Calculated properties

V2AlC in P63/mmc, No. 194, titanium hopping between interstitial positions; r2SCAN; μ(Ti) in the lowest-energy state: 0 Bohr magnetons; ground-state relaxation volume: 18.3 Å^3; shortest Ti–C interatomic distance in the most stable configuration: 2.08 Å
Al in Fm-3m, No. 225, titanium substitutional; r2SCAN; μ(Ti): 0 Bohr magnetons; V_rel: 0.7 Å^3; minimum Ti-Al distance: 2.80 Å